DFT results

crystal, space group, case, functional, remark, result, observed
Nb2 O5, #59, "(010) surface plane, film 19.3 angstroms in thickness", HSE06@PBE, -, conduction band minimum below the vacuum level 3.83 eV, Nb2 O5 (phase not stated): electron affinity 4.25 eV
P2 Ta1 V1, #44, -, PBE, -, formation energy from the elements -0.87 eV per atom, -
δ′-LiAl3, Pm-3m, "(311) surface, 12.1 Å film", PBE+D3, -, work function Φ 4.14 eV, -
Cd1 Cl4 Mg1, #12, "freestanding sheet, 5L", r2SCAN+D3(BJ)-ATM, -, calculated E_gap 4.71 eV, -
In1 Sb1, #36, biaxially strained by +3.6% in the (11-20) plane, HSE06, "doubtful: the k-points may have missed a band edge, or a crossing of bands", calculated energy gap between occupied and unoccupied states 0.088 eV, -
Au3 Cu1 Sn4, #12, -, MACE-MPA-0 (machine-learned potential), without LO-TO splitting, maximum zone-center phonon frequency (no LO-TO splitting) 179 cm^-1, -
Hg1 S1 Se1 Zn1, #156, -, MACE-MPA-0 (machine-learned potential), -, average volume per atom 25.3 Å³/atom, -
PtCu2Al2, -, "(001) film, about 13 Å thick ({110} on the underlying tetragonal axes), with Co for the outermost Cu", PBE, -, mean nearest-neighbor separation 2.487 Å; vertical distance between the top and bottom atoms 11.71 Å; first-neighbor distance from a substitutional site to the film's host atoms 2.359 Å, -
Al1 Cu6 Ga2 In3 O12, #162, -, PBE, -, CBM effective mass 0.47 mₑ, -
fcc Sc, -, "point defect Hf_Sc, 1/27 substitution", vdW-DF, doubtful: it includes the strain energy of another functional's geometry, substitutional energy 0.08 eV, -
Mo3 Si3 W2, #72, "point defect Bi_Si (next to 4 Mo, 2 Si and 4 W), x_Bi = 8.33%", r2SCAN, -, a-axis length 9.738 Å; b-axis length 9.722 Å; c-axis length 4.962 Å; mean dopant–neighbour distance over the 10 closest atoms 2.716 Å; relative change in volume per atom 3.190 %, -
Al1 Ga1 N6 Sc4, #8, -, PBEsol, -, CBM effective mass 0.33 mₑ, -
Cd1 O5 Se2, #15, "(001) surface plane, film 13.1 angstroms in thickness", PBEsol, -, ionization potential (IP) 6.64 eV, -
N3 Ta1 Ti1 W1, #156, "point defect C_N (next to 3 Ta and 3 W), 1/12 substitution", PBEsol, -, substitutional energy 0.81 eV, -
Hf1 Ni2 Sb1, #194, -, PBE, -, a-axis length 4.217 Å; c-axis length 8.267 Å; calculated density 10.89 g/cc; mean nearest-neighbor separation 2.591 Å; minimum nearest-neighbour distance 2.529 Å, -
Hf2 Se6 Zr1, #164, "neutral point defect Va_Se (site 3 of 3), 36-atom supercell", optB88-vdW, "doubtful: the moment doesn't fit the electron count, so bands are partly filled on this k-mesh", total spin magnetic moment of the cell 1.692 Bohr magnetons; largest local spin magnetic moment μ_spin 0.384 Bohr magnetons, -